[r²SCAN+rVV10] α-cristobalite SiO₂(101) surface with 2.4 OSi(CH3)3 and 2.4 OH groups per nm², N atom (in a molecule with no bond to the surface; bonded to 2 C and Zr; one of 4 alike) of intact adsorbed Zr(NMe2)4, adsorption density 0.61 nm⁻² (remark: one of several forms of this termination): bond length N-C = 1.45 Å, bond length N-Zr = 2.07 Å, height above the adsorbate-free surface's top heavy atom = 2.3 Å
[r²SCAN+rVV10] hydroxylated monoclinic HfO₂(1̄11) surface (2.3 terminal OH/nm², 2.3 bridging OH/nm²), N atom (in C8H20N2OTa; bonded to C and Ta, and to Hf of the surface) of the adsorbed product of the step O-Ta(NtBu)(NEt2)2* + H2O → O-Ta(NtBu)(NEt2)(OH)* + HNEt2 (earlier: Ta(NtBu)(NEt2)3 binds at O-H and loses NEt2 as HNEt2), adsorption density 0.76 nm⁻² (remark: the product may have lower forms): bond length N-C = 1.49 Å, bond length N-Ta = 1.92 Å, bond length N-Hf (to the surface) = 2.23 Å, height above the adsorbate-free surface's top heavy atom = 0.6 Å
[r²SCAN+rVV10] clean InP(110) slab, N atom (bonded to 2 C and Si, and to In of the surface) of intact adsorbed SiMe2(NMe2)2, adsorption density 0.68 nm⁻²: bond length N-C = 1.48 Å, bond length N-Si = 1.83 Å, bond length N-In (to the surface) = 2.38 Å, height above the adsorbate-free surface's top heavy atom = 1.8 Å
[r²SCAN+rVV10] OH/H-terminated Ge(100)-(2×1) (one of each per dimer, all OH on the same side of the dimer row), N atom (in C9H17N2Zr; bonded to 2 C and Zr; accepting an H bond from O; one of 2 alike) of the adsorbed product of the step O-H* + ZrCp(NMe2)3 → O-Zr(C5H5)(NMe2)2* + HNMe2, adsorption density 0.78 nm⁻² (remark: the product may have lower forms): bond length N-C = 1.45 Å, bond length N-Zr = 2.11 Å, hydrogen-bond length from H to its acceptor (accepted from O) = 1.81 Å, height above the adsorbate-free surface's top heavy atom = 1.7 Å
[r²SCAN+rVV10] am-Al₂O₃ with a surface OH concentration of 7.2 per nm², N atom (bonded to 2 C and Zr, and to Al of the surface) of intact adsorbed ZrCp(NMe2)3, adsorption density 0.45 nm⁻² (remark: one small patch, and a learned potential made the glass; the surface is metastable, as it has a lower form; at best metastable, as a reacted form is lower; a bond of the surface opens): bond length N-C = 1.48 Å, bond length N-Zr = 2.36 Å, bond length N-Al (to the surface) = 1.98 Å, height above the adsorbate-free surface's top heavy atom = 0.2 Å
[r²SCAN+rVV10] am-InGaZnO₄ with a surface OH concentration of 6.9 per nm², N atom (in C8H18N2W; bonded to C and W, and to Ga of the surface) of the adsorbed product of the step O-H* + O-W(NtBu)2(NMe2)* → (O)2W(NtBu)2* + HNMe2 (earlier: W(NtBu)2(NMe2)2 binds at O-H and loses NMe2 as HNMe2), adsorption density 0.86 nm⁻² (remark: one small patch, and a learned potential made the glass; the surface is metastable, as it has a lower form; the product may have lower forms): bond length N-C = 1.49 Å, bond length N-W = 1.94 Å, bond length N-Ga (to the surface) = 1.90 Å, height above the adsorbate-free surface's top heavy atom = 0.4 Å
[r²SCAN+rVV10] bare Pt(111), N atom (bonded to 2 C and Hf; one of 2 alike) of intact adsorbed Hf(NMe2)4, coverage 0.94 per nm²: bond length N-C = 1.45 Å, bond length N-Hf = 2.04 Å, height above the adsorbate-free surface's top heavy atom = 3.7 Å
[r²SCAN+rVV10] Ir(111), with a quarter layer of O in fcc hollows (2×2), N atom (bonded to 2 C and Si, and to Ir of the surface) of intact adsorbed SiH3(NMe2), coverage 0.98 per nm² (remark: at best metastable, as a reacted form is lower): bond length N-C = 1.49 Å, bond length N-Si = 1.82 Å, bond length N-Ir (to the surface) = 2.28 Å, height above the adsorbate-free surface's top heavy atom = 1.2 Å
[r²SCAN+rVV10] bare Si(100) slab with p(2×2) dimer buckling, N atom (bonded to C and Ta) of intact adsorbed Ta(NtBu)(NEt2)3, adsorption density 0.42 nm⁻² (remark: at best metastable, as a reacted form is lower): bond length N-C = 1.45 Å, bond length N-Ta = 1.76 Å, height above the adsorbate-free surface's top heavy atom = 3.0 Å
[r²SCAN+rVV10] bare MgO(100), N atom (bonded to 2 C and Si, and to Mg of the surface) of intact adsorbed SiH3(NMe2), coverage 0.71 per nm²: bond length N-C = 1.46 Å, bond length N-Si = 1.79 Å, bond length N-Mg (to the surface) = 2.43 Å, height above the adsorbate-free surface's top heavy atom = 2.4 Å